crystal & space group & system & theory & remark & result \\
\hline
Sr$_{2}$NiPdIn$_{2}$ intermetallic & #31 & - & SOGGA & doubtful: it includes the strain energy of another functional's geometry & energy of mixing from SrPdIn and SrNiIn in the Pnma structure 1.851 meV/atom \\
Mg$_{5}$Cd$_{3}$S$_{8}$ (magnesium cadmium sulfide) & #81 & neutral Cd antisite on the Mg site (site 4 of 4), 32-atom cell, μ$_{i}$ = μ$_{i}$(pure element) & DFT (PBEsol) & - & formation energy 1.60 eV \\